Simulation summary

According to WC, cubic TiNbCo₄ intermetallic in F-43m has a density of states within about 0.2 eV of the Fermi level of 1.504 states/eV per atom and a largest spin moment on one atom of 0.000 μB.
At the DFT (LDA) level, orthorhombic tin germanide (SnGe₉) in Imm2 (-0.8% uniaxial strain along [001]) shows a density of states within about 0.2 eV of the Fermi level of 0.024 states/eV per atom, an energy relative to the unstrained cell of 0.382 meV/atom and a uniaxial stress, positive in tension of -0.656 GPa.
According to TPSS, Bi-IV (+1.8% shear strain between [010] and [100]) (remark: doubtful: the k-mesh, or the interpolation on it, may be too coarse) has a density of states within about 0.2 eV of the Fermi level of 0.553 states/eV per atom.
According to optB88-vdW, trigonal Re₂Se₃Te in P3m1 has a density of states within about 0.2 eV of the Fermi level of 0.847 states/eV per atom, a spin polarisation near the Fermi level of 6.90 % and a largest spin moment on one atom of 0.167 μB.
According to DFT (PBEsol), CuLi2Sb in Fm-3m has a density of states within about 0.2 eV of the Fermi level of 0.333 states/eV per atom, a mean Fermi velocity of 6.409 10⁵ m/s, an elastic constant C11 of 50.42 GPa, an elastic constant C12 of 62.71 GPa and an elastic constant C44 of 62.78 GPa.
According to LAK, MnP-type NiSi in Pnma has a density of states within about 0.2 eV of the Fermi level of 0.273 states/eV per atom.
According to DFT (PBE), orthorhombic FePt₂Ni₂ intermetallic in Imm2 has a density of states within about 0.2 eV of the Fermi level of 1.067 states/eV per atom, a spin polarisation near the Fermi level of -61.08 % and a largest spin moment on one atom of 2.973 μB.
At the PBE+U level, SrCaNb2O6 in P4/mmm shows a density of states within about 0.2 eV of the Fermi level of 0.239 states/eV per atom.
According to DFT (PBE), hexagonal Pt₆GeSi₂ in P-6 has a density of states within about 0.2 eV of the Fermi level of 0.207 states/eV per atom.
At the WC level, trigonal Ga₃AlN₂As₂ in P3m1 (at 10 GPa) shows a density of states within about 0.2 eV of the Fermi level of 0.138 states/eV per atom.
At the r2SCAN+rVV10 level, hexagonal CoAg intermetallic in P-6m2 shows a density of states within about 0.2 eV of the Fermi level of 0.486 states/eV per atom, a mean Fermi velocity of 5.698 10⁵ m/s, a spin polarisation near the Fermi level of -48.04 % and a largest spin moment on one atom of 1.998 μB.
According to DFT (PBE), trigonal MgCdNF in P3m1 (on the lattice of MgZnNF) (remark: doubtful) has a density of states within about 0.2 eV of the Fermi level of 0.108 states/eV per atom.
According to DFT (PBEsol), hexagonal LaPt₅ intermetallic in P6/mmm has a density of states within about 0.2 eV of the Fermi level of 0.719 states/eV per atom.
At the DFT (PBE) level, orthorhombic MnFeCoNi₅ intermetallic in Pmm2 (+2.4% biaxial strain in the (001) plane) shows a density of states within about 0.2 eV of the Fermi level of 0.745 states/eV per atom, a spin polarisation near the Fermi level of -22.70 % and a largest spin moment on one atom of 3.072 μB.
At the DFT (PBEsol) level, rhombohedral As₂FeAlS₆ in R3m shows a density of states within about 0.2 eV of the Fermi level of 0.424 states/eV per atom, a spin polarisation near the Fermi level of -46.84 % and a largest spin moment on one atom of 2.058 μB.
According to DFT (PBE), orthorhombic SnSi₃CGe₃ in Amm2 (-2% uniaxial strain along [010]) has a density of states within about 0.2 eV of the Fermi level of 0.253 states/eV per atom, an energy relative to the unstrained cell of 2.037 meV/atom and a uniaxial stress, positive in tension of -1.789 GPa.
According to DFT (PBE), a two-dimensional structure of Fe₂AsI (-0.5% uniaxial strain in its plane, at right angles to a shortest lattice vector) has a density of states within about 0.2 eV of the Fermi level of 0.597 states/eV per atom, a spin polarisation near the Fermi level of -7.71 %, a largest spin moment on one atom of 2.495 μB, an energy relative to the unstrained cell of 0.125 meV/atom and a uniaxial stress, positive in tension of -0.176 N/m.
At the LDA (VWN) level, a two-dimensional structure of titanium tin selenide (TiSnSe₄) (+2.4% biaxial strain in its plane) (remark: doubtful) shows a density of states within about 0.2 eV of the Fermi level of 0.270 states/eV per atom.
According to DFT (LDA), hexagonal tungsten palladium germanide (WPdGe) in P-62m has a density of states within about 0.2 eV of the Fermi level of 0.663 states/eV per atom.
According to BLYP, tetragonal vanadium boride (V₃B₂) in P4/mbm (+4.5% shear strain between [001] and [100]) has a density of states within about 0.2 eV of the Fermi level of 0.362 states/eV per atom.
At the DFT (PBEsol) level, orthorhombic hafnium titanium germanide (HfTiGe₂) in Pmma (-3.6% uniaxial strain along [001], other dimensions held) shows a density of states within about 0.2 eV of the Fermi level of 0.480 states/eV per atom and a uniaxial stress, positive in tension of -5.120 GPa.
According to DFT (r2SCAN), hexagonal TaNbS₂Se₂ in P-6m2 has a density of states within about 0.2 eV of the Fermi level of 0.823 states/eV per atom.
According to DFT (r2SCAN), rock-salt YS in Fm-3m has a density of states within about 0.2 eV of the Fermi level of 0.420 states/eV per atom, a mean Fermi velocity of 9.360 10⁵ m/s, a Drude plasma energy (mean over directions) of 7.093 eV and a resistivity times mean free path, ρλ (mean over directions) of 9.777 10⁻¹⁶ Ω m².
According to DFT (PBEsol), monoclinic Sb₃GaP₄ in Cm (on the lattice of In3GaP4) has a density of states within about 0.2 eV of the Fermi level of 0.411 states/eV per atom.